First-principles data

According to r2SCAN meta-GGA, WTiO4 (I-4m2) has a unit-cell parameter a of 3.902 angstrom and a unit cell dimension c of 8.617 angstrom.

According to r2SCAN meta-GGA, hafnium cobalt silicide (Hf2CoSi2) (C2/m, no. 12) has a unit-cell parameter a of 9.768 angstrom, a lattice parameter b of 3.846 angstrom and a unit cell dimension c of 9.314 angstrom.

At the DFT (PBEsol) level, the Fe-Zn compound Fe8Zn (I4/mmm, no. 139) shows a unit-cell parameter a of 8.428 angstrom and a unit cell dimension c of 2.823 angstrom.

At the r²SCAN+rVV10 level, P on the Se site (next to 1 Mo and 2 Ti) in titanium molybdenum niobium selenide (TiMo2NbSe8) (Pmm2, no. 25) (1 out of 16) shows a unit-cell parameter a of 3.417 angstrom, a lattice parameter b of 12.76 angstrom, a unit cell dimension c of 5.949 angstrom, a ⟨d⟩ from the doped site to its 3 NNs of 2.375 angstrom and a ΔV_atom/V_atom of 1.227 %.

According to r2SCAN meta-GGA, C on the N site (site 3 of 4) in B7N4P3 (Imm2, no. 44) (dopant: C, 12.5%) has a unit-cell parameter a of 2.816 angstrom, a lattice parameter b of 2.854 angstrom, a unit cell dimension c of 28.64 angstrom, a ⟨d⟩ from the doped site to its 4 NNs of 1.653 angstrom and a ΔV_atom/V_atom of 0.230 %.

At the DFT (PBEsol) level, Co on the Ni site (5-fold site) in strontium copper nickel antimonide (Sr2CuNi3Sb4) (C222, no. 21) (1 out of 9) shows a unit-cell parameter a of 6.322 angstrom, a lattice parameter b of 6.325 angstrom, a unit cell dimension c of 10.18 angstrom, a ⟨d⟩ from the doped site to its 5 NNs of 2.508 angstrom and a ΔV_atom/V_atom of -0.244 %.

According to r2SCAN meta-GGA, hafnium niobium titanium oxide (HfNbTi2O8) (Cmmm, no. 65) has a unit-cell parameter a of 6.633 angstrom, a lattice parameter b of 6.677 angstrom, a unit cell dimension c of 6.153 angstrom, a ρ_calc of 6.034 g/cc, an average nearest-neighbor distance of 1.994 angstrom and a min. internuclear distance of 1.981 angstrom.

At the r2SCAN meta-GGA level, Ge6STe5 (Pm, no. 6) shows a unit-cell parameter a of 4.404 angstrom, a lattice parameter b of 4.123 angstrom and a unit cell dimension c of 18.11 angstrom.

At the r2SCAN meta-GGA level, NiPtAl4 (P4/mmm) shows a unit-cell parameter a of 4.060 angstrom, a unit cell dimension c of 5.831 angstrom, a ρ_calc of 6.249 g/cc, an average nearest-neighbor distance of 2.467 angstrom and a mean bond length at the Al site for 10-fold coordination of 2.731 angstrom.

According to r2SCAN meta-GGA, a two-dimensional (2D) nanosheet of In7GaSe5S3 has a unit-cell parameter a of 3.942 angstrom, a lattice parameter b of 13.66 angstrom and a z_max − z_min of the atomic positions of 5.456 angstrom.

At the r2SCAN meta-GGA level, S on the O site in lithium copper oxide (Li2CuO2) (C2/m, no. 12) (1 out of 12) shows a unit-cell parameter a of 6.449 angstrom, a lattice parameter b of 2.881 angstrom, a unit cell dimension c of 5.350 angstrom, a ⟨d⟩ from the doped site to its 6 NNs of 2.220 angstrom and a ΔV_atom/V_atom of 6.099 %.

At the r2SCAN meta-GGA level, Cu on the Mn site in manganese aluminum fluoride (MnAlF5) (Cmcm, no. 63) (1 out of 6) shows a unit-cell parameter a of 3.581 angstrom, a lattice parameter b of 9.819 angstrom, a unit cell dimension c of 9.467 angstrom, a ⟨d⟩ from the doped site to its 6 NNs of 2.092 angstrom and a ΔV_atom/V_atom of -1.180 %.

According to HSE06 hybrid DFT, a sheet of Bi2Sb2S3Se3 has a unit-cell parameter a of 3.974 angstrom, a lattice parameter b of 11.19 angstrom and a z_max − z_min of the atomic positions of 5.093 angstrom.

According to r2SCAN meta-GGA, Be on the B site in SrYBS4 (P2_1/m, no. 11) (1 out of 4) has a unit-cell parameter a of 6.242 angstrom, a lattice parameter b of 6.207 angstrom, a unit cell dimension c of 7.990 angstrom, a ⟨d⟩ from the doped site to its 4 NNs of 2.096 angstrom and a ΔV_atom/V_atom of 0.433 %.

According to r2SCAN meta-GGA, scandium cadmium zinc oxide (Sc4CdZnO8) (F-43m, no. 216) has a unit-cell parameter a of 8.867 angstrom.

At the r2SCAN meta-GGA level, Sn on the Ta site in Ta-Nb-Ni-Al compound TaNbNi2Al4 (Cm, no. 8) (1 out of 4) shows a unit-cell parameter a of 8.935 angstrom, a lattice parameter b of 3.766 angstrom, a unit cell dimension c of 7.805 angstrom, a ⟨d⟩ from the doped site to its 12 NNs of 2.764 angstrom and a ΔV_atom/V_atom of 1.401 %.

According to r2SCAN meta-GGA, the Sr-Pt-Zn compound SrPt2Zn4 (P4_2/mnm, no. 136) has a unit-cell parameter a of 7.722 angstrom, a unit cell dimension c of 4.145 angstrom, a ρ_calc of 9.932 g/cc, an average nearest-neighbor distance of 2.653 angstrom and a min. internuclear distance of 2.590 angstrom.

According to r2SCAN meta-GGA, Li substituting for Al in β1-Cu3Al (Fm-3m) (1 in 8) has a unit-cell parameter a of 5.772 angstrom, a ⟨d⟩ from the doped site to its 8 NNs of 2.489 angstrom and a ΔV_atom/V_atom of -0.515 %.

At the DFT (PBEsol) level, the Fe-Ni-Cu compound Fe2Ni9Cu (P4/mmm, no. 123) shows a unit-cell parameter a of 3.488 angstrom and a unit cell dimension c of 10.44 angstrom.

At the r2SCAN meta-GGA level, Ru on the W site in W-Rh compound WRh3 (P6_3/mmc, no. 194) (1 out of 6) shows a unit-cell parameter a of 5.458 angstrom, a unit cell dimension c of 4.338 angstrom, a ⟨d⟩ from the doped site to its 12 NNs of 2.703 angstrom and a ΔV_atom/V_atom of -0.333 %.

According to r2SCAN meta-GGA, Sc on the Ca site in CaCdPH (P6_3mc, no. 186) (1 out of 8) has a unit-cell parameter a of 4.219 angstrom, a unit cell dimension c of 9.657 angstrom, a ⟨d⟩ from the doped site to its 3 NNs of 2.204 angstrom and a ΔV_atom/V_atom of -2.160 %.

At the r2SCAN meta-GGA level, the Mn-Fe-Ni compound MnFe3Ni (I4mm, no. 107) shows a unit-cell parameter a of 2.838 angstrom, a unit cell dimension c of 14.98 angstrom, a ρ_calc of 7.738 g/cc, an average nearest-neighbor distance of 2.471 angstrom and a min. internuclear distance of 2.428 angstrom.

According to r2SCAN meta-GGA, Sb on the Ti site in TiSnS2Se2 (Imm2, no. 44) (1 out of 6) has a unit-cell parameter a of 7.214 angstrom, a lattice parameter b of 7.538 angstrom, a unit cell dimension c of 10.63 angstrom, a ⟨d⟩ from the doped site to its 6 NNs of 2.616 angstrom and a ΔV_atom/V_atom of 1.574 %.

At the r2SCAN meta-GGA level, Ta on the Zr site in Zr-Ti-Mn compound ZrTi4Mn (C2/m, no. 12) (dopant: Ta, 25%) shows a unit-cell parameter a of 9.571 angstrom, a lattice parameter b of 4.480 angstrom, a unit cell dimension c of 5.512 angstrom, a ⟨d⟩ from the doped site to its 14 NNs of 2.942 angstrom and a ΔV_atom/V_atom of -1.462 %.